Calculated properties

* InGaZnO4 quenched into the amorphous state at 270 K ps⁻¹, O atom (neighbours Ga at 1.81 Å (which has 4 O), In at 2.07 Å (6 O), In at 2.26 Å (6 O)), defect-free, melt-quenched sample 1, broadened by 1 eV, energy scale aligned to the experimental peak of ZnO: r²SCAN with a full core hole (remark: such values missed their lab check; a learned potential made the glass) O K-edge absorption onset at a cross section of 0.25 Mb 531.57 eV, centroid energy of the O K-edge absorption spectrum between 528 and 548 eV 538.43 eV, location of the 1st of 3 maxima in the O K-edge absorption cross-section 533.2 eV, position of the 2nd of 3 oxygen K-edge absorption peaks 537.1 eV, oxygen K-edge NEXAFS peak position (3rd peak out of 3) 540.4 eV